Computed values

Formula	Symmetry	Case	Method	Remark	²⁷Al isotropic hyperfine coupling constant [MHz]	²⁷Al dipolar hyperfine coupling b (A_∥ = a_iso + 2b) [MHz]
alpha-Al2O3	R-3c	La on Al's site next to Zr on Al's site, charge +2, spin 1/2, about C1 symmetry, nucleus: Al with 6 O at 1.78 to 2.03 Å, 1.97 Å from the atom with the most spin	r2SCAN on HSE06 geometries	the isotropic part lacks core polarization	-11.9	0.62
wurtzite AlN	P63mc	Hf on Al's site next to a vacancy of Al, charge -1, spin 1/2, about C1 symmetry, nucleus: Al with 4 N at 1.87 to 1.90 Å, 1.87 Å from the atom with the most spin	DD-PBE0 on HSE06 geometries	the isotropic part lacks core polarization	-29.2	1.09